First-principles data

hydroxylated monoclinic HfO2(-111), with 2.3 terminal OH and 2.3 bridging OH per nm², F atom (bonded to Hf of the surface) of reacted XeF2 (split into Xe (on Hf) and 2 × F (on Hf)), coverage 0.76 per nm² / r2SCAN+rVV10 (remark: other products may be lower) / bond length F-Hf (to the surface): 1.94 Å / height above the adsorbate-free surface's top heavy atom: 0.4 Å
dried a-SiO₂ with strained, exposed Si atoms and 1.4 free OH groups per nm², F atom (in F2Hf; bonded to Hf; one of 2 alike) of reacted HfF4 (split into F2Hf (on O) and 2 × F (on Si)), coverage 0.69 per nm² / r2SCAN+rVV10 (remark: one small patch, and a learned potential made the glass; the surface is metastable, as it has a lower form; other products may be lower) / bond length F-Hf: 1.90 Å / height above the adsorbate-free surface's top heavy atom: 1.8 Å